Calculated properties

- aluminum arsenide in F-43m, cubic, tensile loading in the [221] direction, uniaxial stress state: r2SCAN meta-GGA interatomic distance of the most elongated Al-As neighbor pair at 12.5% strain in tension 2.649 Å, interatomic distance of the most elongated Al-As neighbor pair at 15% strain in tension 2.701 Å, interatomic distance of the most elongated Al-As neighbor pair at 17.5% strain in tension 2.760 Å, interatomic distance of the most elongated Al-As neighbor pair at 20% strain in tension 2.838 Å, interatomic distance of the most elongated Al-As neighbor pair at 22.5% strain in tension 2.937 Å